Simulation summary

[DD-r2SCANH with spin-orbit coupling] Mg3N4SiSr [I4_1/a], r2SCAN-optimized structure: calculated least direct gap = 4.95 eV